Computed values

DFT (r2SCAN) run on FeIrLa₂O₆ (No. 14) finished: calculated band gap on the k-point mesh, which may exceed the true gap (0 if below 0.1 eV) = 0.73 eV
DFT (PBE) run on B₄CoSc (No. 55) finished: calculated band gap on the k-point mesh, which may exceed the true gap (0 if below 0.1 eV) = 0.00 eV
PBE+U run on Ba₂CoO₆V (No. 164) finished: calculated band gap on the k-point mesh, which may exceed the true gap (0 if below 0.1 eV) = 2.08 eV
PBE+U run on CrNaO₄Sn (No. 74) finished: calculated band gap on the k-point mesh, which may exceed the true gap (0 if below 0.1 eV) = 2.35 eV
DFT (r2SCAN) run on Ba₃IrMnO₆ (No. 167) finished: calculated band gap on the k-point mesh, which may exceed the true gap (0 if below 0.1 eV) = 0.13 eV
DFT (PBE) run on B₂Ni₇Tm₃ (No. 194) (remark: 4f levels left out) finished: calculated band gap on the k-point mesh, which may exceed the true gap (0 if below 0.1 eV) = 0.00 eV
DFT (r2SCAN) run on BiLi₂Mn₂O₆ (No. 12) finished: calculated band gap on the k-point mesh, which may exceed the true gap (0 if below 0.1 eV) = 0.48 eV
PBE+U run on EuPdSn (No. 62) finished: calculated band gap on the k-point mesh, which may exceed the true gap (0 if below 0.1 eV) = 0.00 eV
DFT (r2SCAN) run on CoDy₂O₆Pt (No. 14) (remark: 4f levels left out) finished: calculated band gap on the k-point mesh, which may exceed the true gap (0 if below 0.1 eV) = 1.36 eV
PBE+U run on Gd₂O₇Sn₂ (No. 227) finished: calculated band gap on the k-point mesh, which may exceed the true gap (0 if below 0.1 eV) = 2.63 eV
DFT (PBE) run on B₄Co₁₈Ho₅Ni₃ (No. 191) (remark: 4f levels left out) finished: calculated band gap on the k-point mesh, which may exceed the true gap (0 if below 0.1 eV) = 0.00 eV
DFT (r2SCAN) run on NaO₄Rb₂V (No. 11) finished: calculated band gap on the k-point mesh, which may exceed the true gap (0 if below 0.1 eV) = 4.11 eV
DFT (PBE) run on Cr₆Ge₆Mn₁₆Si (No. 225) finished: calculated band gap on the k-point mesh, which may exceed the true gap (0 if below 0.1 eV) = 0.00 eV
PBE+U run on BaCr₇O₁₂ (No. 204) finished: calculated band gap on the k-point mesh, which may exceed the true gap (0 if below 0.1 eV) = 0.00 eV
DFT (PBE) run on BeFeMnNi (No. 1) finished: calculated band gap on the k-point mesh, which may exceed the true gap (0 if below 0.1 eV) = 0.00 eV
PBE+U run on Fe₂In₂O₉Sr₄ (No. 69) finished: calculated band gap on the k-point mesh, which may exceed the true gap (0 if below 0.1 eV) = 1.66 eV
DFT (PBE) run on As₄BaCu₉Fe (No. 12) finished: calculated band gap on the k-point mesh, which may exceed the true gap (0 if below 0.1 eV) = 0.00 eV
PBE+U run on NaV2F7 (Cmmm) finished: calculated band gap on the k-point mesh, which may exceed the true gap (0 if below 0.1 eV) = 2.81 eV
DFT (r2SCAN) run on F₂O₂ScV (No. 15) finished: calculated band gap on the k-point mesh, which may exceed the true gap (0 if below 0.1 eV) = 0.76 eV
DFT (PBE) run on GaLu₆Ni₂ (No. 71) finished: calculated band gap on the k-point mesh, which may exceed the true gap (0 if below 0.1 eV) = 0.00 eV
DFT (PBE) run on BMn₂Mo₄ (No. 227) finished: calculated band gap on the k-point mesh, which may exceed the true gap (0 if below 0.1 eV) = 0.00 eV
DFT (r2SCAN) run on Mn2S3O9 (P63/m) finished: calculated band gap on the k-point mesh, which may exceed the true gap (0 if below 0.1 eV) = 0.53 eV
PBE+U run on EuCdZn10 (I41/amd) finished: calculated band gap on the k-point mesh, which may exceed the true gap (0 if below 0.1 eV) = 0.00 eV
PBE+U run on Li8CrO6 (P63cm) finished: calculated band gap on the k-point mesh, which may exceed the true gap (0 if below 0.1 eV) = 2.29 eV